{"formula": "a-In–Ga–Zn–O with cation ratio In:Ga:Zn = 3:1:1", "case": "In atom (bonded to 5 O; 3.78 Å from the defect) at interstitial H (charge +1; as a hydroxyl; nearest metals Ga at 2.4 Å, In at 2.6 Å, In at 2.7 Å, Zn at 2.8 Å and In at 3.0 Å)", "xc": "DFT-r2SCAN", "remark": "not checked against measurements; a learned potential made the glass; without the cell's charged background, about 0.2 eV higher per unit of positive charge; with the core hole its sign may differ", "initial-state In 1s core-level binding energy shift relative to the In average in the defect-free film [eV]": 0.48, "In 1s binding energy shift without final-state effects, relative to the same atom in the absence of the defect [eV]": 0.01}
{"formula": "a-In-Ga-O (cation ratio In:Ga = 1:1)", "case": "In atom (bonded to 5 O; 3.75 Å from the defect) at an O vacancy (charge 0; the missing O was bonded to 2 In and 2 Ga; nearest metals Ga at 1.3 Å, In at 1.9 Å, In at 2.2 Å, Ga at 2.6 Å and Ga at 3.6 Å)", "xc": "DFT-r2SCAN", "remark": "not checked against measurements; a learned potential made the glass; with the core hole its sign may differ", "initial-state In 1s core-level binding energy shift relative to the In average in the defect-free film [eV]": -0.34, "In 1s binding energy shift without final-state effects, relative to the same atom in the absence of the defect [eV]": -0.01}
{"formula": "a-In-Zn-O (cation ratio In:Zn = 5:1)", "case": "In atom (bonded to 6 O; 3.06 Å from the defect) at interstitial H (charge +1; as a hydroxyl; nearest metals Zn at 2.5 Å, In at 2.6 Å, In at 2.7 Å, In at 2.9 Å and In at 3.1 Å)", "xc": "DFT-r2SCAN", "remark": "not checked against measurements; a learned potential made the glass; without the cell's charged background, about 0.2 eV higher per unit of positive charge; with the core hole its sign may differ", "initial-state In 1s core-level binding energy shift relative to the In average in the defect-free film [eV]": -0.07, "In 1s binding energy shift without final-state effects, relative to the same atom in the absence of the defect [eV]": 0.30}
{"formula": "a-In-Ga-O (cation ratio In:Ga = 3:1)", "case": "In atom (bonded to 5 O; to 6 O without the defect; 2.29 Å from the defect) at an O vacancy (charge +2; the missing O was bonded to 3 In; nearest metals In at 2.2 Å, In at 2.3 Å, In at 2.4 Å, Ga at 3.6 Å and Ga at 3.8 Å)", "xc": "DFT-r2SCAN", "remark": "not checked against measurements; a learned potential made the glass; includes a lasting rearrangement of the glass; without the cell's charged background, about 0.2 eV higher per unit of positive charge; with the core hole its sign may differ", "initial-state In 1s core-level binding energy shift relative to the In average in the defect-free film [eV]": 0.78, "In 1s binding energy shift without final-state effects, relative to the same atom in the absence of the defect [eV]": 0.44}